{"formula": "Sr3GdMn4O12", "sg": "Pm", "xc": "PBE+U", "total magnetic moment per atom [μB/atom]": 1.00}
{"formula": "TiCo2Ta", "sg": "P4/mmm", "xc": "DFT-LDA", "total magnetic moment per atom [μB/atom]": 0.00}
{"formula": "MnNBr", "sg": "P-6m2", "case": "constrained to the ReNBr lattice", "xc": "DFT-LDA", "total magnetic moment per atom [μB/atom]": 0.56}
{"formula": "TiFeCoPt", "sg": "P4mm", "xc": "GGA-PBE", "total magnetic moment per atom [μB/atom]": 0.84}
{"formula": "Sc2FeAlO6", "sg": "R3", "xc": "GGA-PBEsol", "total magnetic moment per atom [μB/atom]": 0.50}
{"formula": "Fe4Co", "sg": "Fmmm", "case": "-1% isotropic strain within the (001) plane", "xc": "GGA-PBEsol", "total magnetic moment per atom [μB/atom]": 2.24}
{"formula": "antiperovskite Mn3PdN", "case": "ferromagnetic (111) planes stacked antiferromagnetically", "xc": "r2SCAN meta-GGA", "total magnetic moment per atom [μB/atom]": 0.00}
{"formula": "hcp Tm", "sg": "P63/mmc", "case": "-3% biaxial strain in the (0001) plane", "xc": "DFT-LDA", "total magnetic moment per atom [μB/atom]": 1.14, "measured": "unstrained Tm (hcp, P63/mmc): saturation moment per atom = 7.1 μB"}